Computed values

Ca3Pa2PuAs6 in C2/m / HSE06 hybrid DFT / calculated band gap 0.51 eV
triclinic Fe(SO4)2 in P-1 / r2SCAN+rVV10 / calculated band gap 0.41 eV
hexagonal BaAgAs in P63/mmc / GW (G0W0 from r2SCAN) / calculated band gap 0.71 eV
SmVO3 in P21/c / r2SCAN+U (remark: 4f levels left out) / calculated band gap 1.38 eV